triclinic cesium rubidium chromium telluride (Cs2Rb8Cr11Te16) in P1, no. 1 by r2SCAN → volumetric mass density 4.39 g/cc, formation energy ΔE_cp relative to the most competing phases 35 meV/atom, atomisation energy per atom 2.95 eV/atom
La5Mo2O12 in C2 by r2SCAN+U → volumetric mass density 6.07 g/cc, formation energy ΔE_cp relative to the most competing phases -3 meV/atom
rhombohedral lanthanum titanium oxide (La4Ti3O12) in R-3, no. 148 by PBEsol → volumetric mass density 6.46 g/cc
orthorhombic YHfZrPt2AuSb4 in I212121, no. 24 by r2SCAN → volumetric mass density 10.83 g/cc, formation energy ΔE_cp relative to the most competing phases 112 meV/atom, atomisation energy per atom 4.94 eV/atom
rhombohedral titanium vanadium oxide (TiVO3) in R-3, no. 148 by r2SCAN+U → volumetric mass density 4.65 g/cc, formation energy ΔE_cp relative to the most competing phases -29 meV/atom
LaVN2 in I-42d by r2SCAN → volumetric mass density 6.38 g/cc, formation energy ΔE_cp relative to the most competing phases 276 meV/atom, atomisation energy per atom 5.74 eV/atom, D(E_F) 0.53 per eV per atom
hexagonal magnesium nickel germanide (MgNi3Ge2) in P6mm, no. 183 by r2SCAN → volumetric mass density 6.77 g/cc, atomisation energy per atom 4.18 eV/atom, D(E_F) 0.552 per eV per atom
tetragonal ordered BeTe0.25S0.75 in I-42m, no. 121 by r2SCAN+rVV10 → volumetric mass density 3.34 g/cc, formation energy ΔE_cp relative to the most competing phases 72 meV/atom, atomisation energy per atom 4.38 eV/atom
orthorhombic lithium platinum arsenide (Li2Pt2As) in Immm, no. 71 by PBEsol → volumetric mass density 9.74 g/cc, D(E_F) 0.36 per eV per atom
LiNbO2 in R3m by r2SCAN+rVV10 → volumetric mass density 5.74 g/cc, formation energy ΔE_cp relative to the most competing phases 27 meV/atom, atomisation energy per atom 6.15 eV/atom
orthorhombic beryllium cobalt telluride (Be2CoTe3) in Imm2, no. 44 by r2SCAN+rVV10 → volumetric mass density 5.40 g/cc, formation energy ΔE_cp relative to the most competing phases 78 meV/atom, atomisation energy per atom 3.66 eV/atom
monoclinic Sc6AsSe5 in C2/m, no. 12 by r2SCAN → volumetric mass density 5.00 g/cc, formation energy ΔE_cp relative to the most competing phases 13 meV/atom, atomisation energy per atom 5.11 eV/atom, D(E_F) 0.49 per eV per atom
Mg2Be4CO4 in I4/mmm by r2SCAN → volumetric mass density 2.97 g/cc, formation energy ΔE_cp relative to the most competing phases 256 meV/atom, atomisation energy per atom 5.40 eV/atom
trigonal Li-Ca-Al-Bi compound LiCaAlBi2 in P3m1, no. 156 by HSE06 → volumetric mass density 5.82 g/cc, formation energy ΔE_cp relative to the most competing phases 40 meV/atom
cubic barium lead selenide (Ba3PbSe4) in Pm-3m, no. 221 by r2SCAN+rVV10 → volumetric mass density 5.65 g/cc, formation energy ΔE_cp relative to the most competing phases 22 meV/atom, atomisation energy per atom 4.51 eV/atom
tetragonal copper gold germanide (Cu4Au7Ge) in P4/mmm, no. 123 by r2SCAN → volumetric mass density 15.29 g/cc, formation energy ΔE_cp relative to the most competing phases 52 meV/atom, atomisation energy per atom 3.61 eV/atom, D(E_F) 0.29 per eV per atom
triclinic Cs4Te3SeS2 in P-1, no. 2 by r2SCAN+rVV10 → volumetric mass density 4.54 g/cc, formation energy ΔE_cp relative to the most competing phases 19 meV/atom, atomisation energy per atom 2.94 eV/atom
monoclinic thallium iron telluride (TlFe3Te3) in P21/m, no. 11 by r2SCAN → volumetric mass density 7.35 g/cc, atomisation energy per atom 3.40 eV/atom, D(E_F) 0.674 per eV per atom
TiTa2W2N3 in I4/mmm by r2SCAN → volumetric mass density 14.49 g/cc, formation energy ΔE_cp relative to the most competing phases 95 meV/atom, atomisation energy per atom 7.43 eV/atom, D(E_F) 0.23 per eV per atom
tetragonal beryllium hydride (BeH2) in P42/mnm, no. 136 by r2SCAN → volumetric mass density 1.09 g/cc, formation energy ΔE_cp relative to the most competing phases 155 meV/atom, atomisation energy per atom 2.76 eV/atom [measured: BeH2 (amorphous): density 0.65 g/cm³ (298 K)]
tetragonal hafnium ruthenium phosphide (HfRuP) in P4/nmm, no. 129 by r2SCAN → volumetric mass density 11.19 g/cc, formation energy ΔE_cp relative to the most competing phases 172 meV/atom, atomisation energy per atom 6.37 eV/atom, D(E_F) 0.62 per eV per atom
Cu2Hg2AsI3 in P-4m2 by r2SCAN → volumetric mass density 6.60 g/cc, formation energy ΔE_cp relative to the most competing phases 82 meV/atom, atomisation energy per atom 2.06 eV/atom
WSI in F-43m by r2SCAN → volumetric mass density 8.00 g/cc, formation energy ΔE_cp relative to the most competing phases 76 meV/atom, atomisation energy per atom 4.57 eV/atom
orthorhombic Ca2Mg(CO3)3 in C2221, no. 20 by r2SCAN → volumetric mass density 2.71 g/cc, atomisation energy per atom 5.94 eV/atom
RbNi2P2 in I4/mmm by r2SCAN → volumetric mass density 4.47 g/cc, formation energy ΔE_cp relative to the most competing phases 35 meV/atom, atomisation energy per atom 3.93 eV/atom, D(E_F) 0.44 per eV per atom
tetragonal Hf-Zn-Al compound HfZnAl2 in P4/mmm, no. 123 by PBEsol → volumetric mass density 7.65 g/cc, formation energy ΔE_cp relative to the most competing phases -11 meV/atom, D(E_F) 0.26 per eV per atom
trigonal GeSb4Te4 in P-3m1, no. 164 by r2SCAN+D4 → volumetric mass density 6.35 g/cc, formation energy ΔE_cp relative to the most competing phases 25 meV/atom, D(E_F) 0.03 per eV per atom [measured: GeSb4Te4 (trigonal): density 6.507 g/cm³ (calculated from X-ray cell)]
rhombohedral strontium tungsten oxide (Sr3WO6) in R-3c, no. 167 by r2SCAN → volumetric mass density 5.80 g/cc, formation energy ΔE_cp relative to the most competing phases 31 meV/atom, atomisation energy per atom 6.00 eV/atom
Li3SnSb3Te6Se in R3 by r2SCAN → volumetric mass density 5.52 g/cc, formation energy ΔE_cp relative to the most competing phases 44 meV/atom, atomisation energy per atom 2.77 eV/atom
TaOBr3 in I4/mmm by r2SCAN → volumetric mass density 4.14 g/cc, formation energy ΔE_cp relative to the most competing phases 13 meV/atom, atomisation energy per atom 4.61 eV/atom
LuSc3Se4 in Pm-3m by r2SCANh → volumetric mass density 6.26 g/cc, formation energy ΔE_cp relative to the most competing phases 49 meV/atom
monoclinic thallium vanadium oxide (TlV2O5) in P21/c, no. 14 by r2SCAN+U → volumetric mass density 4.99 g/cc, formation energy ΔE_cp relative to the most competing phases 0 meV/atom